Simulation summary

GeSbS in Pnna
functional: r²SCAN+rVV10
mean on site force constant (Ge): 202 N/m
mean on site force constant (Sb): 125 N/m
mean on site force constant (S): 135 N/m

PtMgSr₂O₆ in R-3
functional: r2SCAN
calculated whole band gap of the insulating spin: 2.81 eV

CaN₂ (calcium diazenide) in I4/mmm
functional: r2SCAN
mean linear thermal expansion at 300 K: 19.6 ppm/K
fully quasi harmonic thermal expansion at 300 K: 22.0 ppm/K
electrons part of thermal expansion: -0.3 ppm/K
mean Gruneisen parameter at 300 K: 1.81
thermal pressure at 300 K: 4.6 MPa/K
zero point swelling: 1.21 % of volume

LaCuOS (lanthanum copper oxysulfide) in P4/nmm, n-type conduction
functional: HSE06 with spin–orbit coupling
Seebeck coefficient at 600 K (doping 1e+18 per cm³): -554 μV/K
Seebeck coefficient at 600 K (doping 1e+19 per cm³): -357 μV/K
Seebeck coefficient at 600 K (doping 1e+20 per cm³): -169 μV/K
Seebeck coefficient at 600 K (doping 1e+21 per cm³): -76 μV/K

PbO (lead(II) oxide) in Aem2
functional: HSE06
electronic permittivity: 6.35
refractive index: 2.52
birefringence: 0.214
reflectance below the gap: 0.186
electronic polarisability: 5.72 Å³ per formula unit
expt.: PbO (phase not stated): refractive index 2.51 (at 590 nm), size of the birefringence 0.13

AgVTeO6 in P-31c, electrons
functional: HSE06 with spin–orbit coupling
Seebeck coefficient at 600 K (doping 1e+18 per cm³): -632 μV/K
Seebeck coefficient at 600 K (doping 1e+19 per cm³): -434 μV/K
Seebeck coefficient at 600 K (doping 1e+20 per cm³): -241 μV/K
Seebeck coefficient at 600 K (doping 1e+21 per cm³): -71 μV/K

GaZnAgS₃ in Cm
functional: r2SCAN
formation energy: -0.73 eV/atom

Bi₄As₂S₃ in P-3m1
functional: r²SCAN with spin–orbit coupling
remark: The undoped crystal's own electrons and holes change the coefficient by 10 μV/K or more up to 10¹⁹ per cm³ at 300 K, up to 10²⁰ at 600 K and up to 10²⁰ at 900 K, and the second set's often at heavier doping and lower temperature too. Those values hang on the gap, and on giving electrons and holes the same relaxation time. r2SCAN usually makes a gap too narrow. HSE06 gives these bands a gap of 0.10 eV
undoped Seebeck coefficient with scattering by density of states (300 K): -88 μV/K
undoped Seebeck coefficient with scattering by density of states (600 K): -84 μV/K
undoped Seebeck coefficient with scattering by density of states (900 K): -87 μV/K

β-tin monosulfide, p-type transport
functional: HSE06 with spin–orbit coupling
Seebeck coefficient at 900 K (doping 1e+18 per cm³): 273 μV/K
Seebeck coefficient at 900 K (doping 1e+19 per cm³): 325 μV/K
Seebeck coefficient at 900 K (doping 1e+20 per cm³): 167 μV/K

CaMn3(P2O7)2 in P21/c
functional: r²SCAN+U and HSE06
highest polar longitudinal frequency: 1230 cm-1

ZnTiN₂ (zinc titanium nitride) in I-42d
functional: r2SCAN
elastic constant (C11): 223 GPa
elastic constant (C12): 139 GPa
elastic constant (C13): 149 GPa
elastic constant (C33): 235 GPa
elastic constant (C44): 87.7 GPa
elastic constant (C66): 79.5 GPa

tetradymite-type Bi₂Te₂Se in R-3m, n-type conduction
functional: HSE06 with spin–orbit coupling
Seebeck coefficient at 300 K (doping 1e+18 per cm³): -324 μV/K
Seebeck coefficient at 300 K (doping 1e+19 per cm³): -148 μV/K
Seebeck coefficient at 300 K (doping 1e+20 per cm³): -47 μV/K

AgAlS₂ (silver aluminum sulfide) in P3m1
functional: r2SCAN
elastic constant (C11): 136 GPa
elastic constant (C12): 54.0 GPa
elastic constant (C13): 50.3 GPa
elastic constant (C33): 189 GPa
elastic constant (C44): 21.0 GPa
elastic constant (C14): -1.8 GPa

HfYF₇ in P2₁, p-type transport
functional: r²SCAN with spin–orbit coupling
remark: The holes are so heavy that they may hop rather than move in bands, which the calculation assumes
highest power factor over relaxation time (300 K): 3.3 ×10¹⁰ W/(m K² s)
highest power factor over relaxation time (600 K): 3.1 ×10¹⁰ W/(m K² s)
highest power factor over relaxation time (900 K): 3.5 ×10¹⁰ W/(m K² s)

CuAlTeS in Cc
functional: r2SCAN
remark: signs depend on the cell's orientation
piezoelectric strain coefficient (d31): -0.1 pC/N
piezoelectric strain coefficient (d32): 0.2 pC/N
piezoelectric strain coefficient (d33): 0.1 pC/N
piezoelectric strain coefficient (d35): 0.1 pC/N

ilmenite-type MgSnO3 in R-3
functional: r2SCAN
rms displacement along one axis at 0 K (Mg): 0.050 Å
rms displacement along one axis at 0 K (Sn): 0.030 Å
rms displacement along one axis at 0 K (O): 0.052 Å